Calculated properties

* MnP-type PdGe(011) surface: PBEsol E_surf 1.12 J/m²
* SrV4O10 (P-1): r2SCAN average volume per atom 12.8 Å^3/atom
* LaGe (Cmcm), spin-orbit: if heavy: r2SCAN electrical resistivity due to phonon scattering at 300 K in the direction of highest conductivity (r²SCAN plus any spin-orbit coupling correction) 46.03 μΩ·cm, ratio of worst-direction to best-direction resistivity in r2SCAN, after any SOC correction 3.40, Ziman resistivity ρe-ph at T = 77 K (r²SCAN plus SOC correction, if any) 14.09 μΩ·cm, phonon-limited TCR at 300 K (r2SCAN, including any SOC correction) 0.348 % per K, τ_Drude (300 K, r2SCAN, SOC-corrected where applicable) 6.8 fs, r2SCAN plasma energy including any spin-orbit correction 3.14 eV
* Pu2Cu17 (R-3m): r2SCAN second-largest principal plasma energy ħω_p as a fraction of the largest 0.77, total solar absorptance of a smooth, flat surface 29 %, visible light transmittance of a film 200 nm thick 0.00 %, negative of the ratio of the real to the imaginary part of the permittivity at 555 nm 0.47, reflectivity at 555 nm 59 %, ΔR between polarizations at 555 nm 4 points
* NaMnO2 (Pmmn): r2SCAN+U net spin moment 0.00 μB/atom
* Y2HfO5 (Pnma): r2SCAN εs 19.4
* ScV5Ge5 (C2/m): r2SCAN calculated VBM–CBM gap 0.00 eV
* GdAlO3 perovskite: HSE06 MFP below which phonons contribute 50% of κ_lat at 300 K (HSE06, BTE) 90.0 nm, HSE06-BTE ratio of four-phonon to total scattering for heat-conducting modes at T = 300 K 4.6 %
* Sc4Sb3S (Cmmm): Eliashberg theory (on r2SCAN's linear response, with PBEsol's spin-orbit correction) Sommerfeld coefficient γ (r2SCAN, SOC-corrected where applicable) 7.05 mJ/(mol K²), superconducting transition temperature from anisotropic Eliashberg theory in r2SCAN, including any correction for spin-orbit coupling 0.0 K, electron-phonon mass enhancement parameter λ 0.23, Tc from the isotropic Eliashberg equations using r2SCAN with any SOC correction applied 0.0 K, r2SCAN λ⟨ω²⟩ with spin-orbit correction where applied 106 meV², r2SCAN logarithmically averaged phonon energy ħω_log, with the spin-orbit coupling correction if any 18.7 meV
* Be4Te3Se (P-4m2): r2SCAN+rVV10 κL along a at 300 K (BTE, r2SCAN) 46.95 W/(m K), r2SCAN lattice thermal conductivity κL in the b direction at 300 K from the phonon Boltzmann equation 46.95 W/(m K), c-axis κ_lat at 300 K from first-principles Boltzmann transport (r²SCAN) 33.18 W/(m K), phonon MFP at 50% of cumulative κL at 300 K from the Boltzmann transport equation with r2SCAN 125.4 nm, r2SCAN-BTE orientationally averaged lattice thermal conductivity at 300 K in the isotopically pure limit 59.90 W/(m K), four-phonon contribution to the total scattering rate of heat-carrying phonons at 300 K (BTE, r2SCAN) 7.0 %
* V5O12 (P21/c): r2SCAN+U, with HSE06's ε∞ εs 31.0
* CuCdAlS3 (Cm): perturbation theory (r2SCAN) electronic dielectric constant supplied to AMSET 6.1